molybdenum(VI) dichloride dioxide (MoO2Cl2) [Cc] | r²SCAN with independent particles and HSE06's gap, where absorption reaches 1 per μm (remark: by direct transitions alone, 0.22 eV above the indirect gap) | photon energy at which absorption reaches 1 per μm: 3.49 eV
LiLuMg12SSe13 [P3m1], gap: G0W0, wavelength: 589, thickness: 500 | r²SCAN with independent particles and G0W0's gap, where absorption reaches 1 per μm (remark: by direct transitions alone, 0.90 eV above the indirect gap) | photon energy at which absorption reaches 1 per μm: 2.49 eV
BeMg19SSe19 [R3m], gap: G0W0, wavelength: 589, thickness: 500 | r²SCAN with independent particles and G0W0's gap, where absorption reaches 1 per μm (remark: by direct transitions alone, 1.91 eV above the indirect gap) | photon energy at which absorption reaches 1 per μm: 3.62 eV